Simulation summary

When RhCl(PF3)2 adsorbed on Rh(111) is calculated with rev-vdW-DF2 (remark: this method missed its lab check on binding energies), the Gibbs adsorption energy within the harmonic approximation at 200 °C and 10 Pa is -1.89 eV, the Gibbs adsorption energy within the harmonic approximation at 300 °C and 10 Pa is -1.60 eV and the Gibbs adsorption energy within the harmonic approximation at 400 °C and 10 Pa is -1.31 eV.
We ran r2SCAN+rVV10 on a slab model of the orthorhombic Pca21 HfO2 (101) surface (free-standing, 8 cation layers) (polar axis along c, 1 HCl adsorbed on each surface per 36 Å² cell) (remark: not checked against measurements; it may have no barrier to the lower form; only metastable) and found that its polar displacement in the middle of the film as a fraction of the bulk value, along the bulk displacement direction is 52 %, its magnitude of the lateral cation–anion polar displacement at the film's mid-thickness is 0.153 Å and its mid-slab polar offset of cations from anions in the direction of the positive surface is 0.063 Å.
We ran DFT-r2SCAN on interstitial O in amorphous In-Zn oxide (In:Zn = 1:1) (at a site where it rests at charge 0 as a peroxide ion, with O bonded to Zn at 2.02 Å, In at 2.24 Å, and O bonded to In at 2.19 Å, In at 2.32 Å) (remark: a learned potential made the glass; not checked against measurements, and a related check on crystals missed; a single hole may be bound too weakly; one site in one model; includes a lasting rearrangement of the glass) and found that its effective electron–electron correlation energy U is -0.64 eV.
We ran scalar-relativistic LDA on an isolated pair of neutral F and Ar atoms (lowest electronic state found, head-on collision, by centre-of-mass energy) (remark: not checked against measurements) and found that its distance of closest approach at 1000 eV is 0.3581 Å and its distance of closest approach at 3000 eV is 0.2198 Å.
When one H2 molecule in organosilicate glass (SiCOH) with 25% of its bridges as Si-CH2-Si (Si32C16O48H32 model) (in the ring of 7 Si and 7 O forming one cell's limiting constriction, whose centre lies 2.48 Å from the nearest atom of the undistorted network, shortest contact 2.25 Å for H···O) is calculated with rev-vdW-DF2 on r2SCAN+rVV10 geometries (remark: not checked against measurements; the glass is a bond-switching model), the activation energy for permeation, from the gas phase to the top of the easiest path through the glass is 0.16 eV and the overall diffusion barrier along the optimal minimum-energy path (MEP) through the glass, referenced to the lowest-energy site is 0.29 eV.
We ran DFT-r2SCAN on Cl impurity at the bcc-Mo Σ19(116)[1-10] STGB (most energetically favourable site, 1 impurity atom per 0.61 nm²) and found that its smallest Cl-Mo spacing around the Cl solute is 2.41 Å, its Bader charge on the Cl solute atom is -0.88 e and its V_Voronoi of the Cl solute is 15.5 Å³.
When the complex formed by a C atom occupying an Al lattice site and a Ge atom occupying an Al lattice site in α-Al2O3 (net charge +2 e) is calculated with DFT-r2SCAN, the O Bader charge averaged over 2 atoms located 4.3 Å from the center of the defect is -1.68 e.
When an O atom (neighbours In at 2.06 Å (which has 4 O), Ga at 2.14 Å (5 O), In at 2.19 Å (5 O), Zn at 2.28 Å (5 O); 2.59 Å from the defect) at an O vacancy (charge +2; the missing O was bonded to 3 In and 1 Ga; nearest metals In at 2.2 Å, In at 2.4 Å, Ga at 2.6 Å, In at 2.8 Å and In at 3.8 Å) in amorphous In-Ga-Zn oxide (In:Ga:Zn = 4:1:1) (1 eV broadening, energy scale calibrated to ZnO's measured peak) is calculated with r2SCAN with a full core hole (remark: such values missed their lab check; a learned potential made the glass), the energy position of peak 5 of 5 in the O K-edge X-ray absorption near-edge structure is 546.1 eV.
We ran PBE0-D3(BJ)//ωB97X-D3(BJ) on the gas-phase dissociative ionization e⁻ + InMe2(NC4H8) → InMe(NC4H8) + CH3⁺ + 2 e⁻ (ligand: pyrrolidino) (remark: not checked against measurements) and found that its thermochemical threshold at 0 K is 12.63 eV.
We ran rev-vdW-DF2 on a 2-atom W cluster on a free monolayer of MoS2, with one top S in 16 missing (lowest form found, unreacted with the surface) (remark: the same calculation in r2SCAN+rVV10 missed its lab check; each separated part has a vacancy of its own; rests on an intact structure that is metastable against reacting with the surface; the flat form isn't level) and found that its island binding energy per atom with respect to well-separated adatoms (> 0 if bound) is 0.32 eV and its reaction energy for cluster(N) → cluster(N−1) + isolated adatom, all adsorbed is 0.64 eV.
When the gas-phase dissociation Y(tBu)Cl2 → YCl2 + tBu is calculated with r2SCAN-D4//ωB97X-D3(BJ) (remark: not checked against measurements), the BDE(0 K) is 2.32 eV.
We ran DFT-r2SCAN on ZrO2 in the tetragonal P42/nmc structure with Al replacing 6.25% of the cations, charge-balanced by vacancies on 1.56% of the O sites (epitaxial constraint: polar phase (111), biaxial strain +2%, orientation of lowest energy for this phase, 1 SQS, Zr30Al2O63) (remark: the same calculation in r2SCAN+rVV10 missed its lab check; the polar phase is strongly distorted; the tetragonal cell is distorted, and is tetragonal only on average) and found that its ΔE vs. polar Pca21 film is 0.7 meV per formula unit.